Calculated properties

a freestanding (100)-oriented Hf0.5Zr0.5O2 thin film 6 cation layers thick, cut from the ferroelectric orthorhombic Pca2_1 phase (polar axis c, Hf and Zr in alternate planes, with 2 H2O taken up on each face per 26 Å² cell) was studied in r2SCAN+rVV10 (remark: not checked against measurements), where its mean bond length of O bound to 2 cations (at the polarization's positive face) equals 2.01 Å, its mean Bader charge of O bound to 2 cations (at the polarization's positive face) equals -1.27 e, its mean bond length of O bound to 3 cations (at the polarization's positive face) equals 2.13 Å, its mean Bader charge of O bound to 3 cations (at the polarization's positive face) equals -1.34 e, its mean bond length of OH bound to 2 cations (at the polarization's positive face) equals 2.20 Å and its mean Bader charge of OH bound to 2 cations (at the polarization's positive face) equals -0.70 e.

a suspended 5-cation-layer-thick membrane cut parallel to the (011) plane of polar orthorhombic HfO2 (Pmn2_1) (indexed on a 3.4 × 5.1 × 3.8 Å cell, in-plane lattice relaxed, with areas as cut, bare, faces named by its polarization as cut) was studied in r2SCAN+rVV10 (remark: not checked against measurements; the film left that phase as it relaxed, and what it became depends on the search), where its mean bond length of O bound to 2 cations (at the polarization's negative face) equals 1.97 Å, its mean Bader charge of O bound to 2 cations (at the polarization's negative face) equals -1.21 e, its mean bond length of O bound to 3 cations (at the polarization's negative face) equals 2.12 Å, its mean Bader charge of O bound to 3 cations (at the polarization's negative face) equals -1.32 e, its mean bond length of O bound to 4 cations (at the polarization's negative face) equals 2.17 Å and its mean Bader charge of O bound to 4 cations (at the polarization's negative face) equals -1.35 e.

Within r2SCAN+rVV10, a freestanding (101)-oriented ZrO2 thin film 3 cation layers thick, cut from the ferroelectric orthorhombic Pca2_1 phase (polar axis c, bare, faces named by its polarization as cut) (remark: not checked against measurements; the film left that phase as it relaxed, and what it became depends on the search) is found to have a mean bond length of O bound to 2 cations (at the polarization's negative face) of 2.00 Å, a mean Bader charge of O bound to 2 cations (at the polarization's negative face) of -1.24 e, a mean bond length of O bound to 3 cations (at the polarization's negative face) of 2.15 Å and a mean Bader charge of O bound to 3 cations (at the polarization's negative face) of -1.33 e.